Calculated properties

| compound | space group | case | theory | remark | VBM depth below vacuum [eV] |
|---|---|---|---|---|---|
| Sc3ZrO6 | Ia-3, no. 206 | (111) face | r²SCAN+rVV10 | - | 3.51 |
| cubic PbHfO3 | - | (100) face | r2SCAN | - | 5.48 |
| α-MnMoO4-type CrVO4 | C2/m | (110) surface | r²SCAN+U | - | 6.36 |
| ilmenite-type MnSnO3 | - | (0001) face | r2SCAN | - | 4.54 |
| Bi2(SeO3)2(SeO4) | C2/c, no. 15 | (310) face | r²SCAN+rVV10 | - | 6.75 |
| Gd8GaAl7O24 | P-1, no. 2 | (021) face | r2SCAN | - | 6.61 |
| HfCd7Sb16 | I222 | (010) surface | r²SCAN+rVV10 | - | 4.28 |
| Li2Si2O5 | Ccc2, no. 37 | (010) face | r2SCAN | - | 6.62 |
| Sb3Se4 | R-3m, no. 166 | (01-15) face | r²SCAN+D4 | - | 4.97 |
| Zn2TeSe | I-42d | (110) surface | r²SCAN+rVV10 | - | 5.67 |
| t-BaSnF4 | - | (001) face | r²SCAN+rVV10 | - | 5.95 |
| ZnIn2SnO6 | Ibca | (111) surface | r²SCAN+rVV10 | - | 6.47 |
| chalcopyrite ZnGeSb2 | I-42d, no. 122 | (110) face | r2SCAN | - | 4.74 |
| AgHg2AlS4 | I-42m, no. 121 | (001) face | r²SCAN+rVV10 | - | 5.77 |
| Sr2La2O5 | Cmcm, no. 63 | (130) face | r²SCAN+rVV10 | - | 3.63 |
| Sb3Te2S2 | C2/m, no. 12 | (10-1) face | r²SCAN+rVV10 | - | 4.54 |
| SmCrGeO5 | Pbam, no. 55 | (201) face | r²SCAN+U | 4f levels left out | 5.22 |
| AgHgSe | C2/m, no. 12 | (201) face | r2SCAN | - | 5.54 |
| Cd2SnGeN4 | Pmn21, no. 31 | (010) face | r2SCAN | - | 4.84 |
| Dy2Se3 | Pnma | (100) surface | r²SCAN+rVV10 | 4f levels left out | 5.52 |
| MgBeSe2 | I-42d, no. 122 | (102) face | r2SCAN | - | 6.33 |
| Ca4(CN2)N2 | Pnma, no. 62 | (001) face | r2SCAN | - | 2.17 |
| Ba2Ag2Te3 | C2/m, no. 12 | (10-1) face | r2SCAN | - | 4.30 |
| Ca2ZnIrO6 | P21/c, no. 14 | (011) face | r2SCAN | - | 4.76 |
| Ho3Cu3Sb4 | I-43d, no. 220 | (110) face | r2SCAN | 4f levels left out | 3.50 |
| CaTm2Se4 | Pnma, no. 62 | (001) face | r2SCAN | 4f levels left out | 5.95 |
| Sr2Sb2O5 | P21/m, no. 11 | (100) face | r2SCAN | - | 5.22 |
| chalcopyrite BeSiAs2 | I-42d, no. 122 | (110) face | r2SCAN | - | 5.45 |
| Cs2UO4 | I4/mmm | (001) surface | r²SCAN+rVV10 | - | 3.39 |
| CaZn2N2 | P-3m1, no. 164 | (0001) face | r2SCAN | - | 3.88 |
| Sb2Se2S | Pnma, no. 62 | (100) face | r²SCAN+rVV10 | - | 5.44 |
| Na5V2N5 | C2/m, no. 12 | (100) face | r2SCAN | - | 1.76 |